{"formula": "W(110) (clean surface)", "case": "reaction [C2H5O]* + HfCl4 → Cl* + [C2H5O]HfCl3 at a full inhibitor layer of ethanol (bound by EtOH → C2H5O* + ½ H2; 6.7 per nm²), 1.48 nm² cell", "xc": "r²SCAN+rVV10", "remark": "an unconfirmed saddle", "Bader charge of the reacting W atom at the transition state [e]": 0.22, "Bader charge of the reacting O atom at the transition state [e]": -1.20, "Bader charge of the reacting Hf atom at the transition state [e]": 2.41, "Bader charge of the reacting Cl atom at the transition state [e]": -0.64}